First-principles data

gas-phase oxidative addition of HI to RuCl4 to form RuHCl4I
functional: ωB97X-D3(BJ)
remark: a ground state's spin is unsure
Hirshfeld atomic charge on ruthenium in reactant 1: 0.51 e

gas-phase oxidative addition of HBr to Ru(C6H6) to form RuH(C6H6)Br
functional: ωB97X-V
Hirshfeld atomic charge on ruthenium in reactant 1: 0.20 e

the gas-phase oxidative addition Ru(C6H6) + HF → RuH(C6H6)F
functional: ωB97X-V
Hirshfeld atomic charge on ruthenium in reactant 1: 0.20 e

the gas-phase oxygen transfer RuCl2(CO)2 + N2O → RuOCl2(CO)2 + N2
functional: ωB97X-D3(BJ)
Hirshfeld atomic charge on ruthenium in reactant 1: 0.47 e
d(N–O) of the reacting bond in the second reactant: 1.18 Å
Mayer bond order in reactant 2 of the N–O bond involved in the reaction: 1.74
partial atomic charge (Hirshfeld) on the reacting nitrogen of the second reactant: 0.22 e

gas-phase reaction Ru(cymene) + C6H5OH → RuH(OC6H5)(cymene), second reactant: a molecular model of a phenolic hydroxyl; surface modeled: an oxidised carbon mask, or a resist; cymene: p-cymene
functional: ωB97X-V
Hirshfeld atomic charge on ruthenium in reactant 1: 0.19 e